Computed values

crystal  space group  system  method  remark  result
a-HfO₂ with a surface OH coverage of 6.7 per nm²  -  reaction O-H* + SiH4 → O-SiH3* + H2, 1.19 nm² cell  HSE06-D3(BJ)//r2SCAN+rVV10  r2SCAN+rVV10 missed its lab check on barriers; one patch of a glass that a learned potential made  activation energy from the adsorbed state 0.95 eV; saddle-point energy relative to the isolated reactants 0.44 eV
RhAl  No. 221  random distribution of Ru on the Rh sublattice, 2.8 per 100 lattice sites, or 6% of the Rh sites, atoms at rest, averaged over directions  r2SCAN + Kubo-Greenwood on PBEsol geometries  not checked against measurements; the extrapolation to zero broadening is over 20% unsure; may be somewhat high, as the method gives the perfect crystal a resistivity too  residual (zero-temperature) resistivity 3.8 micro-ohm cm; residual resistivity per unit defect concentration 1.3 μΩ cm per % of sites
Ru(0001) (clean surface)  -  TiCl4 adsorbed on a full inhibitor layer of acetic acid (bound by AcOH → C2H3O2* + ½ H2; 7.6 per nm²), less one molecule per cell,, 1.57 nm² cell  rev-vdW-DF2//r2SCAN+rVV10  not checked against measurements  molecular adsorption energy (negative if bound) -0.59 eV
aqueous SiF₃-OSi(OSiH₃)₃ + H₃PO₄ reaction (Si–O cleavage, SiO₂ cluster model)  -  3 further explicit waters, etchant at 1 mol/L, an alternative to the lowest path found, associative path  r2SCAN-D4/SMD//B3LYP-D4  this method missed its lab check  Gibbs energy of activation at 25 °C taken as the largest increase from the reactants or any preceding minimum 49.7 kJ mol⁻¹
first intermediate in the aqueous cleavage of the Si-N bond of Si(NH2)2(OH)-NHSiH3 (a cluster model of silicon nitride) by NH2OH (by its O)  -  3 further explicit waters, etchant at 1 mol/L, associative path; at this point: adduct  B3LYP-D4/C-PCM  -  Si-N bond distance (bond to the leaving group) 1.742 Å
aqueous cleavage of the B-O bond of B(OH)2-OSi(OH)3 (a cluster model of borosilicate glass) by HF with H3PO4  -  3 further explicit waters, etchant at 1 mol/L, its parts already together, associative path  PBE0-D3(BJ)/SMD//B3LYP-D4  this method missed its lab check  Gibbs energy of activation at 25 °C taken as the largest increase from the reactants or any preceding minimum 50.4 kJ mol⁻¹; per-bond log10 TST rate (rate in s⁻¹) for 1 M preassociated etchant at T = 25 °C 4.0
oxygen-vacancy–hydrogen complex near the interface of an amorphous Al₂O₃ film on amorphous In₃GaZn₂O₈  -  2.6 Å into the amorphous In3GaZn2O8 from interface 1  HISS  one site in one model; a metastable level in HSE06; the passivant doesn't stay bonded at the defect; the same calculation in HSE06 missed its lab check  +2/+1 trap level above the valence band edge of amorphous In₃GaZn₂O₈ 2.01 eV
gas-phase reaction OsO → Os + O  -  -  a collision-limit estimate on ωB97M(2)//PBE0-D3(BJ)  not checked against measurements; spin-orbit coupling is treated only roughly; a ground state's spin is unsure  log10 k∞ (s⁻¹), upper bound, 200 °C -39.3; log10 k∞ (s⁻¹), upper bound, 300 °C -29.6; log10 k∞ (s⁻¹), upper bound, 400 °C -22.9
the reaction Hacac* → acac* + H* on Si-terminated PtSi(011) (axes b < a < c)  -  Hacac: acetylacetone (enol), acac: acetylacetonate  harmonic transition-state theory on r2SCAN+rVV10//rev-vdW-DF2  the same calculation in rev-vdW-DF2 missed its lab check on barriers  log10 of the rate constant of the forward reaction in s⁻¹ at 200 °C 3.4; log10 of the rate constant of the forward reaction in s⁻¹ at 300 °C 5.3; log10 of the rate constant of the forward reaction in s⁻¹ at 400 °C 6.6; log10 of the backward rate constant in site⁻¹ s⁻¹ at 300 °C and unit coverages -3.0; base-10 logarithm of the reactive sticking coefficient at 300 °C 0.0
vapor-phase ligand-transfer reaction Ir(acac)(CO)₂ + BCl₃ → IrCl(CO)₂ + BCl₂OC(CH₃)(CHC(CH₃)(O))  -  acac: acetylacetonate  r2SCAN-D4//ωB97X-D3(BJ)  not checked against measurements  heat of reaction ΔH at 298 K -7.5 kJ mol⁻¹
Ga dangling bond (backed by three N) with Si in place of the Ga near the interface of Si3N4 on the polar faces of GaN  -  0.6 Å into the GaN from interface 1, the Ga face, (0001), of GaN against Si3N4  HISS  one site in one model; the defect moves or rebonds away from this site; a nearby site is lower; its depth differs with its charge; a hybrid's energy for a metal is a doubtful reference; not checked against measurements  passivation reaction energy (negative if exothermic) exchanging atoms with Si and α-Ga (Fermi level at mid-gap of GaN) -0.50 eV
bare (100) face of TiN  -  C atom (bonded to H, N and 2 C; one of 2 alike) of intact adsorbed SiH3(NiPr2), coverage 0.86 per nm²  r2SCAN+rVV10  -  d_C-H 1.09 Å; d_C-N 1.49 Å; bond length d(C-C) 1.53 Å; perpendicular height above the outermost heavy atom of the adsorbate-free substrate 3.1 Å